Task: estimate the transition-state theory on rev-vdW-DF2//r²SCAN+rVV10 result for the reaction O-MoCl4* + H2O2 → O-MoCl3(OOH)* + HCl (co-reactant's ligand exchange; following O-H* + MoCl5 → O-MoCl4* + HCl; the grafted Mo is bonded to one O of the surface) on α-cristobalite SiO2(101) with 4.9 single silanols per nm² (1.63 nm² cell) (remark: r2SCAN+rVV10 missed its lab check on barriers; a lower path may exist; the products lie above the transition state; the saddle may be that of another motion).
Answer: log10 of the rate in s⁻¹ per unoccupied site for gas-phase reactant at 1 Torr crossing the barrier at 200 °C 4.1, log10 of the rate in s⁻¹ per unoccupied site for gas-phase reactant at 1 Torr crossing the barrier at 300 °C 3.7, log10 of the rate in s⁻¹ per unoccupied site for gas-phase reactant at 1 Torr crossing the barrier at 400 °C 3.4, log10 k_ads→TS (k in s⁻¹) at 100 °C 4.7, log10 k_ads→TS (k in s⁻¹) at 200 °C 6.6 and log10 k_ads→TS (k in s⁻¹) at 300 °C 7.9